{"compound": "Ti2Pt9Sn", "space_group": "P4/mmm", "method": "PBEsol", "formation energy from the elements [eV/atom]": -0.73}
{"compound": "MoO2", "space_group": "P63/mmc", "method": "r2SCAN+rVV10", "formation energy from the elements [eV/atom]": -2.07, "experiment": "MoO2 (monoclinic, P21/c): formation enthalpy -589 kJ/mol, or -2.03 eV/atom"}
{"compound": "Ge2 Mn3 Sn1", "space_group": "#191", "method": "r²SCAN", "formation energy from the elements [eV/atom]": -0.07}
{"compound": "ZnTa2O6 (zinc tantalate)", "space_group": "#137", "method": "r2SCANh", "formation energy from the elements [eV/atom]": -2.77}
{"compound": "Pt1 Si3 Y1", "space_group": "#107", "method": "r²SCAN", "formation energy from the elements [eV/atom]": -0.76}
{"compound": "Nb5 O12 V4", "space_group": "#6", "method": "r2SCAN+U", "formation energy from the elements [eV/atom]": -2.38}
{"compound": "ScTaBe7", "space_group": "R-3m", "method": "r²SCAN", "formation energy from the elements [eV/atom]": -0.21}
{"compound": "Cu2 Li1", "space_group": "#227", "method": "r²SCAN", "formation energy from the elements [eV/atom]": -0.04}
{"compound": "Hf1 N5 Sc4", "space_group": "#87", "method": "r²SCAN", "formation energy from the elements [eV/atom]": -2.19}
{"compound": "Ca2 Ga1 In2 O8 Sc1", "space_group": "#11", "method": "HSE06", "formation energy from the elements [eV/atom]": -2.46}
{"compound": "Ge2 Si1 Sn1", "space_group": "#122", "method": "r²SCAN", "formation energy from the elements [eV/atom]": 0.04}
{"compound": "La2HPO2", "space_group": "Cm", "method": "r2SCAN+D4", "formation energy from the elements [eV/atom]": -2.54}
{"compound": "Ge5 Si3", "space_group": "#186", "method": "HSE06", "formation energy from the elements [eV/atom]": 0.03}
{"compound": "InGa4N5", "space_group": "P21", "method": "HSE06", "formation energy from the elements [eV/atom]": -0.42}
{"compound": "Ga1 Li1 P2 Si7", "space_group": "#156", "method": "HSE06", "formation energy from the elements [eV/atom]": -0.16}
{"compound": "Bi3 O4 Sr2 Te1 Y4", "space_group": "#123", "method": "r²SCAN", "formation energy from the elements [eV/atom]": -2.48}